[HISS] SrPdMnSiGe [C2] (remark: doubtful): enthalpy of mixing ΔH_mix from the I4̄m2 end members SrPdMnGe₂ and SrPdMnSi₂ = -0.379 meV atom⁻¹